Computed values

Crystal & Space group & Case & Functional & Remark & Result \\
\hline
V8Ge & I4/mmm & - & r2SCAN+rVV10 & - & V/N 13.3 A^3/atom \\
monoclinic In2Ga2ZnCuO8 & Pm, monoclinic & +1% [010] uniaxial strain & DFT-PBEsol & - & V/N 11.7 A^3/atom \\
tetragonal Nb5CrMn4 & P4/mmm, tetragonal & - & DFT-r2SCAN & doubtful: it includes the strain energy of another functional's geometry & formation energy from the elements 0.05 eV atom⁻¹ \\
cubic Na3SF & Pm-3m, cubic & - & DSH & - & computed Eg 4.76 eV \\
tetragonal CrFe5Al4 & P4/mmm, tetragonal & - & DFT (LDA) & - & formation energy from the elements -0.37 eV atom⁻¹ \\
AgAlSiS4 & I-4 & - & vdW-DF-cx & - & computed Eg 2.75 eV \\
trigonal NaScSe2 & P3m1, trigonal & at the lattice parameters of CuScSe2 & DFT-r2SCAN & - & computed min. direct gap 2.433 eV \\
rhombohedral KTlBa2Br6 & R3, rhombohedral & - & DFT-PBEsol & - & median optical transition energy E_med 7.201 eV \\